Simulation summary

With MACE-MPA-0+D3(BJ) (machine-learned potential), we obtain for triclinic In4SiGe3O14 [No. 1] a Voigt–Reuss–Hill shear modulus of 49.87 GPa, a VRH Young's modulus of 131.4 GPa, a Γ-point frequency of the computational cell's topmost phonon branch of 1040 cm⁻¹, a Poisson's ratio νH in the Hill approximation of 0.317, a speed of sound (longitudinal, polycrystalline) of 5.844 km s⁻¹ and an isotropic aggregate VS of 3.023 km s⁻¹.
With PET-OMat-S (machine-learned potential), we obtain for tetragonal PtNb4 [No. 87] a heat of formation of -0.24 eV per atom.
With ωB97X, we obtain for monoclinic BaAs2Sb [No. 12] a calculated band gap Eg of 4.64 eV.
With rVV10, we obtain for hexagonal VSe2 [No. 186] (lattice fixed to that of VS2) a minimum optical phonon frequency ω_min at the Γ point (imaginary modes negative) of 43.13 cm⁻¹.
With DD-r2SCANH, we obtain for GaAl3P3As [Pmm2] a calculated direct band gap of 2.451 eV.
Calculations on rhombohedral PbVO2 [No. 166] (+3% [1-100] uniaxial strain) with MS-B86bl yield a N(E) within ~0.2 eV of EF of 0.492 states/eV per atom, a Fermi-surface average of vF of 3.292 10⁵ m/s, a spin polarization near the Fermi level of 85.19 % and a highest spin moment of any atom of 1.770 μ_B.
Calculations on tetragonal SnCd2SiAs4 [No. 121] (uniaxial [100] strain of +3.6%, laterally clamped) with MACE-MPA-0 (machine-learned potential) (remark: without LO-TO splitting) yield a maximum zone-center phonon frequency (no LO-TO splitting) of 304 cm⁻¹.
Calculations on Mg2HgZnSe4 [R3m] with r2SCAN yield a me* of 0.12 m_e.
With HSE06, we obtain for ThNBr [P4/nmm] (remark: doubtful: it relaxed to a cell whose proportions differ from the given one's by over 8%) a cell volume per atom of 24.1 Å³/atom.
Calculations on trigonal ZnAuLaSb2 [No. 156] with PET-MAD-S 1.6 (machine-learned potential) yield a cell volume per atom of 27.7 Å³/atom.
Calculations on SrTiN2 [R-3m] with PBEsol yield a N(E) within ~0.2 eV of EF of 0.062 states/eV per atom, a Voigt–Reuss–Hill shear modulus of 119.6 GPa, a VRH Young's modulus of 291.5 GPa, an elastic stiffness c11 of 310.1 GPa, an elastic stiffness c12 of 96.17 GPa and an elastic stiffness c13 of 86.21 GPa.
Calculations on triclinic Ga2ZnSTe2Se [No. 1] ((100) biaxial strain, ε = -1.6%) with PBEsol yield a minimum optical phonon frequency ω_min at the Γ point (imaginary modes negative) of 63.65 cm⁻¹.
With HSE06, we obtain for monoclinic Mg3RbKGeP4 [No. 3] (-2.4% [001] uniaxial strain) a cell volume per atom of 25.1 Å³/atom.
With SevenNet-0 (machine-learned potential), we obtain for InPb [P4/mmm] (on the lattice of InSn) a minimum optical phonon frequency ω_min at the Γ point (imaginary modes negative) of 39.82 cm⁻¹.
With HSE06+D3(BJ), we obtain for Cd4Br5Cl3 [Pm] a me* of 0.30 m_e.
With PBEsol, we obtain for tetragonal GaZnPt2Sr [No. 119] a N(E) within ~0.2 eV of EF of 0.430 states/eV per atom, a polarization-averaged intraband plasma energy of 5.520 eV, an ab-plane unscreened plasma frequency of 5.673 eV, a c-axis Drude plasma frequency of 5.202 eV, a direction-averaged ρλ of 12.57 10⁻¹⁶ Ω m² and an ab-plane ρ × λ of 11.76 10⁻¹⁶ Ω m².
Calculations on InAlPSb [Pmm2] (at 0.5 GPa) with GLLB-SC yield a calculated direct band gap of 0.794 eV.
Calculations on RbCaSbI6 [P312] (+1.5% biaxial strain in the (0001) plane, other dimensions held) with HSE06 yield a mean nearest-neighbour distance of 3.138 Å, a shortest Rb–neighbor distance in the first coordination shell of 3.797 Å and a maximum distance from Rb to its first-shell neighbors of 3.797 Å.
Calculations on monoclinic Na2SrSiSSe3 [No. 8] with MACE-MPA-0 (machine-learned potential) (remark: without LO-TO splitting) yield a maximum zone-center phonon frequency (no LO-TO splitting) of 464 cm⁻¹.
With PET-OMAD-S (machine-learned potential), we obtain for YPd4CuGa2 [P4/mmm] (remark: without LO-TO splitting) a maximum zone-center phonon frequency (no LO-TO splitting) of 208 cm⁻¹.
With PBEsol, we obtain for TaNb3Ni2 [Amm2] (-2.4% biaxial strain in the (100) plane) (remark: without LO-TO splitting) a maximum zone-center phonon frequency (no LO-TO splitting) of 267 cm⁻¹.
Calculations on InGa2P2As [I-4m2] (+3.6% biaxial strain in the (001) plane) with HSE06 yield a calculated band gap Eg of 1.15 eV.
Calculations on NaLuS2 [R-3m] with LDA (remark: doubtful: it includes the strain energy of another functional's geometry) yield a heat of formation of -1.95 eV per atom.
With r2SCAN, we obtain for Cd2ZnO3 [Cc] (at 10 GPa) a minimum optical phonon frequency ω_min at the Γ point (imaginary modes negative) of 58.87 cm⁻¹.